{"compound": "T-lanthanum cuprate", "space_group": "No. 139", "system": "uniaxial strain ε = +2% along [001]", "method": "r2SCAN meta-GGA", "length of lattice vector a [angstrom]": 3.762, "c [angstrom]": 13.43, "crystal density [g/cm^3]": 7.083, "avg. NN distance rNN [angstrom]": 2.154, "shortest bond length from La to its first coordination sphere [angstrom]": 2.359, "longest La bond length in the first coordination shell [angstrom]": 2.359, "experiment": "unstrained La2CuO4 (Cmce): density 7.03 g/cm³ (single crystal, annealed in N2); unstrained La2CuO4 (tetragonal K2NiF4 type, I4/mmm): a = 3.778, c = 13.093 Å"}
{"compound": "AuNiBi2", "space_group": "No. 164", "method": "MACE-MPA-0 (machine-learned potential)", "formation energy [eV/atom]": -0.07}
{"compound": "hexagonal Co2Ge", "space_group": "P63/mmc", "system": "at 5 GPa", "method": "WC", "mean density of states in a window of roughly ±0.2 eV centred on EF [states/eV per atom]": 1.010}
{"compound": "WRu2", "space_group": "No. 227", "method": "DFT (PBE)", "mean density of states in a window of roughly ±0.2 eV centred on EF [states/eV per atom]": 1.316}